DFT results

crystal & symmetry & method & result \\
\hline
CaBiO$_2$Br & P2$_1$/m, no. 11 & DFT-r2SCAN & E_above_hull 0.0 meV atom⁻¹; crystal binding energy relative to isolated atoms 4.40 eV per atom; mass per unit volume 5.69 g cm⁻³; formation energy E$_f$ calculated with spin–orbit coupling (SOC) -2.041 eV per atom \\
Ba$_2$ZnGa$_3$Sn$_4$ intermetallic & P$\bar{4}$m2, no. 115 & DFT-r2SCAN & elastic stiffness C11 71.5 GPa; elastic stiffness C12 46.9 GPa; elastic stiffness C13 27.2 GPa; elastic stiffness C33 82.7 GPa; elastic stiffness C44 31.3 GPa; elastic stiffness C66 20.1 GPa \\
La$_5$Sn$_2$Si (lanthanum tin silicide) & Pbam, no. 55 & DFT-r2SCAN & shear modulus of elasticity 24.5 GPa; modulus of elasticity 62.8 GPa; Poisson ratio (ν) 0.28; mass per unit volume 5.98 g cm⁻³; bulk modulus −V(∂P/∂V) 47.3 GPa; universal elastic anisotropy (A$_U$) 0.69 \\
Mg$_4$InSn intermetallic & P4/mmm, no. 123 & DFT-r2SCAN & lightness (L*) 79; a* -4; CIELAB b* -12; C*$_{ab}$ 13 \\